Computed values

With optB88-vdW//r2SCAN+rVV10, we obtain for the reaction triazole → C2H3N3* (with its ring open; triazole = 1,2,4-triazole) on clean Ru(0001) (slab cell with a surface area of 1.01 nm²) (remark: not checked against measurements) a reaction energy from the separated reactants to the adsorbed products, with the surface annealed of -3.00 eV.

With RPBE//rev-vdW-DF2, we obtain for the reaction SiH(CH3)3* → Si(CH3)3* + H* on Mo(110) (remark: not checked against measurements) a reaction energy for separately adsorbed reactants and products of -1.11 eV.